First-principles data

formula  space group  case  method  result
AgBiF4  P4/mmm  -  PBEsol  lowest Γ-point phonon frequency excluding acoustic modes (imaginary reported as negative) 68.20 cm⁻¹; mean high-frequency relative permittivity 3.444; n∞ (orientational average) 1.856; optical birefringence (extraordinary minus ordinary) -0.052
Cs3RbNa2Sb2  P3m1  -  SG4  lowest Γ-point phonon frequency excluding acoustic modes (imaginary reported as negative) 34.90 cm⁻¹
Mg4IrAgSn2  P-6m2  -  PET-OMAD-S (machine-learned potential)  lowest Γ-point phonon frequency excluding acoustic modes (imaginary reported as negative) 13.34 cm⁻¹
Ta2Al3Sn  Fmmm  -  PBEsol  lowest Γ-point phonon frequency excluding acoustic modes (imaginary reported as negative) 34.10 cm⁻¹
Sr3CuAg2As3  R32  -3% biaxial strain in the (10-10) plane  PET-OMAD-S (machine-learned potential)  lowest Γ-point phonon frequency excluding acoustic modes (imaginary reported as negative) 60.16 cm⁻¹
Sr2Fe2OS2Cl2  I4/mmm  -  PBEsol  lowest Γ-point phonon frequency excluding acoustic modes (imaginary reported as negative) -50.00 cm⁻¹
ordered Sn0.5Si0.125Ge0.375  Cm  +1% uniaxial strain along [001], other dimensions held  PBEsol  lowest Γ-point phonon frequency excluding acoustic modes (imaginary reported as negative) 36.60 cm⁻¹
Ba2Ca2As2O  I4/mmm  -  WC  lowest Γ-point phonon frequency excluding acoustic modes (imaginary reported as negative) 69.37 cm⁻¹